We ran MACE-MPA-0 (machine-learned potential) on LaSrBa$_{10}$ [I4/mmm] and found that its average volume per atom is 58.5 Å3/atom.
We ran DFT-PBEsol on CuPtNd$_{2}$ [Amm2] and found that its DOS near E$_{F}$ (about ±0.2 eV) is 6.543 states/eV per atom, its mean carrier speed at the Fermi energy is 0.509 10⁵ m/s, its spin polarization P close to the Fermi level is 89.69 % and its highest spin moment of any atom is 3.206 μ_B.